{"compound": "YScGa₄", "space_group": "F4̄3m, #216", "method": "r2SCAN", "Ga 4p electron count per atom (filled states)": 2.2, "occupied Ga 4p band center relative to the Fermi level [eV]": -3.64}
{"compound": "ZrCu₅Al₇", "space_group": "Imm2, #44", "method": "r2SCAN", "Zr 4d electron count per atom (filled states)": 3.4, "occupied Zr 4d band center relative to the Fermi level [eV]": -2.26, "Cu 3d electron count per atom (filled states)": 9.7, "occupied Cu 3d band center relative to the Fermi level [eV]": -4.21, "Al 3p electron count per atom (filled states)": 2.4, "occupied Al 3p band center relative to the Fermi level [eV]": -4.31}
{"compound": "TlEu₂Se₃", "space_group": "Immm, #71", "method": "r²SCAN+rVV10", "Tl 6s electron count per atom (filled states)": 1.8, "occupied Tl 6s band center relative to the Fermi level [eV]": -4.52, "Tl 6p electron count per atom (filled states)": 1.1, "Eu 5d electron count per atom (filled states)": 1.5, "Eu 4f electron count per atom (filled states)": 6.7, "occupied Eu 4f band center relative to the Fermi level [eV]": -0.35}
{"compound": "C₁₈H₃₆B₂₀Cu₂", "space_group": "P1̄, #2", "method": "r²SCAN+rVV10", "Cu 3d electron count per atom (filled states)": 9.7, "copper 3d band centre (filled states only, valence band top at zero) [eV]": -0.95, "B 2p electron count per atom (filled states)": 2.3, "boron 2p band centre (filled states only, valence band top at zero) [eV]": -4.64, "C 2p electron count per atom (filled states)": 3.1, "carbon 2p band centre (filled states only, valence band top at zero) [eV]": -5.67}
{"compound": "TaVRhIr", "space_group": "I-4m2", "method": "r2SCAN", "Ta 5d electron count per atom (filled states)": 3.9, "occupied Ta 5d band center relative to the Fermi level [eV]": -3.09, "V 3d electron count per atom (filled states)": 3.8, "occupied V 3d band center relative to the Fermi level [eV]": -2.01, "Rh 4d electron count per atom (filled states)": 8.2, "occupied Rh 4d band center relative to the Fermi level [eV]": -3.16}
{"compound": "HfTi₂ZnN", "space_group": "P4/mmm, #123", "method": "r2SCAN", "Hf 5d electron count per atom (filled states)": 3.2, "occupied Hf 5d band center relative to the Fermi level [eV]": -2.45, "Ti 3d electron count per atom (filled states)": 2.9, "occupied Ti 3d band center relative to the Fermi level [eV]": -1.95, "Zn 3d electron count per atom (filled states)": 9.9, "occupied Zn 3d band center relative to the Fermi level [eV]": -7.24}
{"compound": "Pt₇GaGe₂Bi₂", "space_group": "I4/mmm, #139", "method": "r2SCAN", "Bi 6p electron count per atom (filled states)": 3.0, "occupied Bi 6p band center relative to the Fermi level [eV]": -3.56}
{"compound": "V₆FeGe", "space_group": "Pm3̄, #200", "method": "r2SCAN", "Ge 4p electron count per atom (filled states)": 3.2, "occupied Ge 4p band center relative to the Fermi level [eV]": -3.96}
{"compound": "NdRhSn", "space_group": "P6̄2m, #189", "method": "r2SCAN", "Nd 5d electron count per atom (filled states)": 2.2, "occupied Nd 5d band center relative to the Fermi level [eV]": -2.26, "Rh 4d electron count per atom (filled states)": 8.4, "occupied Rh 4d band center relative to the Fermi level [eV]": -2.23, "Sn 5s electron count per atom (filled states)": 1.3, "occupied Sn 5s band center relative to the Fermi level [eV]": -7.63}
{"compound": "Al₅P₃S₃", "space_group": "Pmm2, #25", "method": "r2SCAN", "Al 3p electron count per atom (filled states)": 1.7, "P 3p electron count per atom (filled states)": 4.0, "phosphorus 3p band centre (filled states only, valence band top at zero) [eV]": -2.72, "S 3p electron count per atom (filled states)": 4.7, "sulfur 3p band centre (filled states only, valence band top at zero) [eV]": -2.85}
{"compound": "K₃Bi₂NpTe₆", "space_group": "C2/m, #12", "method": "r²SCAN+rVV10", "Np 5f electron count per atom (filled states)": 4.2, "neptunium 5f band centre (filled states only, valence band top at zero) [eV]": -0.35, "Te 5s electron count per atom (filled states)": 1.8, "tellurium 5s band centre (filled states only, valence band top at zero) [eV]": -10.37, "Te 5p electron count per atom (filled states)": 4.7, "tellurium 5p band centre (filled states only, valence band top at zero) [eV]": -1.89}
{"compound": "RbCeAuS₃", "space_group": "Cmcm, #63", "method": "r²SCAN+rVV10", "Rb 4p electron count per atom (filled states)": 6.0, "rubidium 4p band centre (filled states only, valence band top at zero) [eV]": -10.34, "Ce 5d electron count per atom (filled states)": 2.2, "Ce 4f electron count per atom (filled states)": 1.1, "cerium 4f band centre (filled states only, valence band top at zero) [eV]": -0.79, "Au 5d electron count per atom (filled states)": 9.5}
{"compound": "AgAu₆In", "space_group": "Amm2, #38", "method": "r2SCAN", "In 5p electron count per atom (filled states)": 2.5, "occupied In 5p band center relative to the Fermi level [eV]": -4.23}
{"compound": "V₂P₃O₁₀", "space_group": "P2₁/m, #11", "method": "r²SCAN+U", "V 3d electron count per atom (filled states)": 3.2, "vanadium 3d band centre (filled states only, valence band top at zero) [eV]": -1.63, "P 3p electron count per atom (filled states)": 1.0, "phosphorus 3p band centre (filled states only, valence band top at zero) [eV]": -7.48, "O 2p electron count per atom (filled states)": 4.9, "oxygen 2p band centre (filled states only, valence band top at zero) [eV]": -5.21}
{"compound": "TlSn₂Br₆", "space_group": "C2/m, #12", "method": "r²SCAN+rVV10", "Tl 6s electron count per atom (filled states)": 2.0, "occupied Tl 6s band center relative to the Fermi level [eV]": -4.18, "Tl 6p electron count per atom (filled states)": 0.8, "Sn 5s electron count per atom (filled states)": 1.7, "occupied Sn 5s band center relative to the Fermi level [eV]": -5.94, "Sn 5p electron count per atom (filled states)": 1.7}
{"compound": "CaBe₂P₂", "space_group": "P3̄m1, #164", "method": "r2SCAN", "P 3p electron count per atom (filled states)": 4.1, "phosphorus 3p band centre (filled states only, valence band top at zero) [eV]": -3.08}